Computed values

orthorhombic ZnSbI (Cmcm, No. 63) was studied in r2SCAN+D3(BJ), where its hole mass (harmonic mean over directions) equals 0.263 m_e.
Rb2NaIrBr6 (P-3m1) was studied in HLE17, where its hole mass (harmonic mean over directions) equals 3.969 m_e.
Within SCAN+rVV10, tetragonal Cu2CdSiS4 (I-42m, No. 121) is found to have a hole mass (harmonic mean over directions) of 0.629 m_e.
Within PBEsol, monoclinic Cs2In2As2O (C2/m, No. 12) is found to have a hole mass (harmonic mean over directions) of 0.543 m_e, a shear modulus (Hill average) of 16.94 GPa, a Young's modulus (Hill average) of 42.00 GPa, a Poisson's ratio (Hill average) of 0.239 and a longitudinal speed of sound in a polycrystal of 3.027 km/s.
Within PBEsol, tetragonal CsNa2CuS2 (I4/mmm, No. 139) is found to have a hole mass (harmonic mean over directions) of 1.673 m_e.
Within rVV10, a two-dimensional crystal of orthorhombic titanium trisulphide (Cmcm, No. 63) (3 layers) (remark: doubtful: the gap is so narrow that the bands may be inverted) is found to have a hole mass (harmonic mean over directions) of 0.515 m_e.
Within r2SCAN+D4, monoclinic RbKBa4Bi2O10 (C2/m, No. 12) (remark: doubtful) is found to have a hole mass (harmonic mean over directions) of 1.848 m_e.
Rb2GeClBr3 (Immm) was studied in optB88-vdW, where its hole mass (harmonic mean over directions) equals 0.186 m_e, its shear modulus (Hill average) equals 6.95 GPa, its Young's modulus (Hill average) equals 18.83 GPa, its Poisson's ratio (Hill average) equals 0.355, its longitudinal speed of sound in a polycrystal equals 2.968 km/s and its transverse speed of sound in a polycrystal equals 1.409 km/s.
Within PBEsol, tetragonal zinc indium selenide (P-42m, No. 111) is found to have a hole mass (harmonic mean over directions) of 0.253 m_e, a shear modulus (Hill average) of 20.36 GPa, a Young's modulus (Hill average) of 51.94 GPa, an elastic constant C11 of 54.71 GPa, an elastic constant C12 of 30.32 GPa and an elastic constant C13 of 30.75 GPa.
Within PBEsol, monoclinic AgIBr2 (C2/m, No. 12) (remark: doubtful) is found to have a hole mass (harmonic mean over directions) of 0.781 m_e.
triclinic BaSrAl4O8 (P1, No. 1) was studied in LDA (remark: doubtful), where its hole mass (harmonic mean over directions) equals 5.127 m_e.
Within HLE16, Cd4HgSeTe4 (Cm) is found to have a hole mass (harmonic mean over directions) of 0.301 m_e.
Within r2SCAN+D3(BJ), SiGeC2 (Pmn21) is found to have a hole mass (harmonic mean over directions) of 0.610 m_e and an energy of mixing from SiC and GeC in the P42/mnm structure of 17.07 meV/atom.
Within r2SCAN+D3(BJ)-ATM, KAuS3 (C2/c) (remark: doubtful) is found to have a hole mass (harmonic mean over directions) of 1.286 m_e.
Within r2SCAN+rVV10, orthorhombic Ba4AsBr5 (Immm, No. 71) is found to have a hole mass (harmonic mean over directions) of 2.622 m_e.
Within r2SCAN, trigonal CsKCd2Sb2 (P-3m1, No. 164) is found to have a hole mass (harmonic mean over directions) of 0.077 m_e.
Within rVV10, orthorhombic CsRbPdS2 (Imm2, No. 44) is found to have a hole mass (harmonic mean over directions) of 1.250 m_e.
Within HSE06, monoclinic K2CdGeSeS3 (Cm, No. 8) (remark: doubtful) is found to have a hole mass (harmonic mean over directions) of 0.876 m_e.
Within HSE06, monoclinic La2AlGaO6 (P21/c, No. 14) (remark: doubtful) is found to have a hole mass (harmonic mean over directions) of 1.464 m_e.
Within r2SCAN+D3(BJ), monoclinic WMo2S5Te (Cm, No. 8) is found to have a hole mass (harmonic mean over directions) of 0.844 m_e.
tetragonal Cs2TeI4 (I4/mmm, No. 139) was studied in TASK (remark: doubtful), where its hole mass (harmonic mean over directions) equals 7.673 m_e.
AgAsO3 (C2/m) was studied in PBEsol+D3(BJ) (remark: doubtful: the gap is so narrow that the bands may be inverted), where its hole mass (harmonic mean over directions) equals 0.618 m_e.
A two-dimensional crystal of rhombohedral HfSeH2 (R-3m, No. 166) (2 layers) was studied in r2SCAN+rVV10, where its hole mass (harmonic mean over directions) equals 0.462 m_e.
monoclinic Na2LaSbTe2S2 (P2/m, No. 10) was studied in r2SCAN (remark: doubtful), where its hole mass (harmonic mean over directions) equals 0.481 m_e.
Within r2SCAN, tetragonal CdZn2SeTe2 (I-4m2, No. 119) is found to have a hole mass (harmonic mean over directions) of 0.231 m_e.
Within PBEsol+D3(BJ), monoclinic LaAuS2 (C2/m, No. 12) (remark: doubtful) is found to have a hole mass (harmonic mean over directions) of 0.752 m_e.
Within MGGAC, BiInSb2Te6 (Pm) is found to have a hole mass (harmonic mean over directions) of 0.236 m_e.
Within MS-PBEl, tetragonal FrNaH2 (P4/nmm, No. 129) is found to have a hole mass (harmonic mean over directions) of 1.558 m_e.
Al5P3As2 (C2) was studied in PBEsol, where its hole mass (harmonic mean over directions) equals 0.302 m_e, its shear modulus (Hill average) equals 42.95 GPa, its Young's modulus (Hill average) equals 109.5 GPa, its Poisson's ratio (Hill average) equals 0.275 and its Vickers hardness (empirical estimate) equals 6.485 GPa.
Within optB88-vdW, monoclinic hafnium(IV) selenide (C2/m, No. 12) is found to have a hole mass (harmonic mean over directions) of 0.266 m_e.
Within r2SCAN+D3(BJ), rhombohedral Rb2K2CdP2 (R-3m, No. 166) is found to have a hole mass (harmonic mean over directions) of 2.014 m_e.
Within rVV10, a two-dimensional crystal of rhombohedral indium(II) telluride (R-3m, No. 166) (3 layers) is found to have a hole mass (harmonic mean over directions) of 0.862 m_e.